formula & space group & system & method & remark & result & experimental value \\
\hline
Ti$_{4}$CoPd & P4/mmm, #123 & - & MACE-MPA-0 (machine-learned potential) & - & volume 15 Å³/atom & - \\
Rh5Mn & P-3m1 & - & PBEsol+DMFT & - & largest lasting moment of a d shell in the paramagnet 2.955 μB; largest instantaneous moment of a d shell 3.304 μB & - \\
Tl2GeSe3 & P-1 & - & TPSSh & - & computed smallest direct gap 1.931 eV & band gap 1.7 eV (triclinic) \\
TiRhCoPb & F-43m, #216 & - & HISS & not the ground state & net moment 0.5 μB/atom & - \\
Nb$_{3}$Co$_{2}$RuSi$_{3}$ & P3m1, #156 & - & LAK & doubtful: it includes the strain energy of another functional's geometry & energy of formation -0.1 eV/atom & - \\
WMoSSe$_{3}$ & Pm, #6 & under uniaxial strain of +1.6% in the [010] direction, other dimensions fixed & mBJ & - & hole mass (harmonic mean over directions) 0.899 m_e & - \\
RhPt2Cu4Ni & I4/mmm & -1.5% biaxial strain in the (001) plane & r2SCAN & - & volume 13 Å³/atom & - \\
Ba$_{3}$MoSe$_{6}$ & C2/m, #12 & - & PBEsol & - & computed band gap 0.0 eV & - \\
MgPtGa & P63/mmc & - & RPA@r2SCAN & - & energy relative to the I4mm structure -64.49 meV/atom & - \\
La$_{2}$TaNbN$_{4}$O$_{2}$ & Pm, #6 & - & PBEsol & - & energy of formation -2.0 eV/atom & - \\
CsHI$_{2}$ & I4/mcm, #140 & ε_[100] = -0.5%, uniaxial & HSE06 & - & lattice constant c 9.949 Å; density 3.655 g/cm³; mean distance to the nearest neighbour 2.435 Å; shortest distance from I to its first shell of neighbours 1.908 Å; longest distance from I to its first shell of neighbours 1.908 Å; mean transverse strain 0.179 % & - \\
ScBN$_{2}$ & C2/m, #12 & ε_[100] = +1%, uniaxial & r2SCAN & - & energy relative to the unstrained cell 1.014 meV/atom; uniaxial stress, positive in tension 3.563 GPa & - \\
BaYPt$_{4}$ & F-43m, #216 & - & r2SCAN & - & volume 20 Å³/atom & - \\
Ti2NbCoSi4 & Pmmm & - & LDA & - & density of states within about 0.2 eV of the Fermi level 0.785 states/eV per atom & - \\
Bi2Sb2STe5 & R3m & - & r2SCAN+D3(BJ) & - & mean electron mass 0.24 m_e & - \\
Ta$_{3}$NbW$_{2}$Ag$_{2}$ & Pmm2, #25 & - & r2SCAN+SOC & - & density of states within about 0.2 eV of the Fermi level 0.786 states/eV per atom & - \\
CsRbBrI & P4/mmm, #123 & - & PBEsol & without LO-TO splitting & top optical phonon 85 cm-1 & - \\
SmInTe$_{2}$ & R-3m, #166 & - & PET-OMat-S (machine-learned potential) & without LO-TO splitting & top optical phonon 138 cm-1 & - \\
LaScAl$_{2}$O$_{6}$ & P4/mmm, #123 & +2.25% shear, axes [100] and [001] & AM05 & doubtful: the result may have an error that comes from the set-up or the analysis & mean electron mass 0.73 m_e & - \\
orthorhombic SiS2 & Ibam & -4.5% biaxial strain in the (010) plane, other dimensions held & PBEsol+D3 & doubtful: it relaxed to a cell whose proportions differ from the given one's by over 8% & energy relative to the unstrained cell 25.26 meV/atom; mean in-plane stress, positive in tension -3.917 GPa & - \\
In2GaBP4 & Amm2 & - & HSE06 & - & volume 20 Å³/atom & - \\
UIr2 & Fd-3m & - & LDA & - & density of states within about 0.2 eV of the Fermi level 1.691 states/eV per atom; spin polarisation near the Fermi level 29.04 %; largest spin moment on one atom 0.790 μB & - \\
KBaBi & F-43m, #216 & - & SOGGA & without LO-TO splitting & top optical phonon 111 cm-1 & - \\
InGa$_{5}$BN$_{7}$ & R3m, #160 & - & PBEsol & - & mean electron mass 0.16 m_e & - \\